PET-OMAD-S (machine-learned potential) predicts that InBN2 (space group R3m) (at 2.5 GPa) has a cell volume per atom of 10.3 Å³ per atom.

DFT (PBEsol) predicts that Mg3S2Se (space group P3m1) (at 4 GPa) has a calculated VBM–CBM gap of 2.77 eV.

DFT (PBEsol) gives TaNbO5 (space group I4mm) an enthalpy of formation of -2.66 eV atom⁻¹.

RPBE predicts that a 2D form of V2SiO2 has a DOS within ~0.2 eV of E_F of 0.634 states/eV per atom, a spin polarization near E_F of 39.74 % and a largest on-site spin moment of 1.472 Bohr magnetons.

DFT-LDA gives α-tungstia (space group P4/nmm) (remark: doubtful) a harmonic mean of the directional hole effective masses of 1.648 m_e.

DFT (PBEsol) predicts that tetragonal barium metatitanate (space group P4mm) (+0.75% biaxial strain in the (001) plane) (remark: doubtful) has a double refraction (n_e − n_o) of -0.105. Measurements on unstrained BaTiO3 (P4mm) find a size of the birefringence of 0.097 (single crystal, at 450 nm).

HSE06@PBE gives gallium mononitride (space group P6_3/mmc) a calculated VBM–CBM gap of 2.44 eV. In experiments on GaN (wurtzite, P63mc), the band gap is 3.42 eV (300 K).

r2SCAN meta-GGA predicts that ScGa3B3 (space group R3m) (on the lattice of GdGa3B3) has a DOS within ~0.2 eV of E_F of 0.402 states/eV per atom.

DFT (PBEsol) gives Pt2Al9 (space group P2_1/c) (+0.75% biaxial strain in the (001) plane) a lattice parameter a of 6.430 angstrom, a b of 6.411 angstrom, a c-axis length of 8.836 angstrom, a crystallographic density D_x of 5.810 g/cm^3, an avg. NN distance r_NN of 2.562 angstrom and a min. Al–1NN distance of 2.520 angstrom.

GW (G0W0@LDA) gives fluorite cadmium difluoride (space group Fm-3m) (+1.6% biaxial strain in the (111) plane) a calculated VBM–CBM gap of 5.56 eV. Measurements on unstrained CdF2 (Fm-3m) find a band gap of 8.0 eV (approximate value).

DFT (PBEsol) predicts that cubic perovskite CaNbO3 (space group Pm-3m) has a cell volume per atom of 12.6 Å³ per atom.

DFT (PBEsol) predicts that δ-titanium(II) hydride (remark: without LO-TO splitting) has a highest Γ-point phonon frequency of 1312 1/cm.